SCAN run on Ti3VO6 (R3) finished: heat of formation = -3.13 eV/atom
r2SCAN+U run on YCuO2 (Pmmn) finished: heat of formation = -2.53 eV/atom